| Compound | Space group | Case | Method | Surface formation energy [J/m^2] |
|---|---|---|---|---|
| trigonal TaAlSi | P3212, trigonal | (0001) surface plane, 9.0 Å film | DFT-PBEsol | 2.19 |
| tetragonal PtAuCuIn | I-4m2, tetragonal | (1 0 0) surface plane, 8.0 Å film | PET-OMat-S (machine-learned potential) | 1.08 |